CuNi3O4 in Cmmm by r²SCAN+U (remark: without LO-TO splitting) => highest zone-center phonon frequency 541 cm-1
ordered W₀.₅Mo₀.₅ in Fd3̄m by DFT (r2SCAN) => mean on site force constant (W) 279 N/m, mean on site force constant (Mo) 254 N/m
CuCeS₂ in P2₁/c by DFT (r2SCAN) => energy above hull 8 meV/atom, cohesive energy 5.08 eV/atom, density 5.50 g/cm³
Ca2MnWO6 in P21/c, at 600 K by r²SCAN+U => cubic forces at classical thermal displacements percent of harmonic 23, four phonon percent of heat carrying phonons scattering 15, tunnelling percent of conductivity 35
calcite-type YbBO₃, evaluated at temperature T = 300 K by DFT (r2SCAN) => lattice thermal conductivity within one 100 nm grain (a) 3.8 W/(m K), lattice thermal conductivity within one 100 nm grain (b) 3.8 W/(m K), lattice thermal conductivity within one 100 nm grain (c) 4.0 W/(m K)
AlGaCu₂Se₄ in I4̄, n-type carriers by r²SCAN with spin–orbit coupling => Seebeck coefficient at 600 K (doping 1e+18 per cm³) -326 μV/K, Seebeck coefficient at 600 K (doping 1e+19 per cm³) -149 μV/K, Seebeck coefficient at 600 K (doping 1e+20 per cm³) -62 μV/K
Sc₂Ca₂Si₂O in I4/mmm, evaluated at temperature T = 600 K by DFT (r2SCAN) (remark: metallic, and in good metals electrons carry most of the heat; the lattice part leaves out scattering by electrons, so may be too high) => lattice thermal conductivity 3.9 W/(m K), isotopically pure lattice thermal conductivity 4.0 W/(m K), lattice thermal conductivity in 100 nm grains 2.9 W/(m K), lattice thermal diffusivity 2.0 mm²/s, isochoric heat capacity 1.97 MJ/(m³ K), heat capacity weighted anharmonic linewidth percent of frequency 3.4
PdAgO₂ in P2/m, free holes by r²SCAN with spin–orbit coupling (remark: The undoped crystal's own electrons and holes change the coefficient by 10 μV/K or more up to 10¹⁸ per cm³ at 300 K, up to 10²⁰ at 600 K and up to 10²¹ at 900 K, and the second set's often at heavier doping and lower temperature too. Those values, of which some even have their sign reversed, hang on the gap, and on giving electrons and holes the same relaxation time. r2SCAN usually makes a gap too narrow. HSE06 gives these bands a gap of 1.23 eV) => Seebeck coefficient at 600 K (doping 1e+18 per cm³) -116 μV/K, Seebeck coefficient at 600 K (doping 1e+19 per cm³) -43 μV/K, Seebeck coefficient at 600 K (doping 1e+20 per cm³) 252 μV/K, Seebeck coefficient at 600 K (doping 1e+21 per cm³) 130 μV/K